| Compound | Symmetry | Method | Mean electron mass [electron masses] |
|---|---|---|---|
| K2AuH5 | I4mm, no. 107 | DFT-r2SCAN | 0.72 |
| H2AlBr5 | P1 | rVV10 | 0.38 |
| NaCaSeCl | R3m | DFT (LDA) | 0.34 |
| ordered Sr0.5Ca0.5Se3 | P-4, no. 81 | r²SCAN+SOC | 0.60 |
| BiSb3O6 | Pc, no. 7 | DFT (LDA) | 0.55 |
| MgSnP2O8 | C2/m, no. 12 | MGGAC | 0.56 |
| Ba2BiNbO6 | C2/m, no. 12 | r²SCAN+D3(BJ) | 0.53 |
| MgCdSi2Sb4 | I-4 | HLE16 | 0.06 |
| CsNaHgSe2 | I-4m2, no. 119 | PBEsol+D3(BJ) | 0.11 |
| ordered Rb0.5K0.5Au2P | I-4, no. 82 | DFT-PBEsol | 0.10 |
| KLuO2 | P63/mmc | DFT (LDA) | 0.65 |
| In2AlPSb2 | P3m1, no. 156 | AK13 | 0.08 |